Computed values

We ran PET-OMAD-S (machine-learned potential) on WV<sub>2</sub>P<sub>3</sub> (P-62c, No. 190) and found that its softest optical mode frequency at q = 0 (negative if unstable) is 159.5 cm^-1.